At the r2SCAN+rVV10 level, Cs4Cu3AuSi4S12 (space group C2) shows a heat of formation of -0.9 eV/atom.